Calculated properties

According to vdW-DF2, TaF5 adsorbed on bare Co(0001) (coverage 1.19 per nm², intact) has a min. d(Ta–Co), adsorbate Ta to surface Co of 2.94 Å.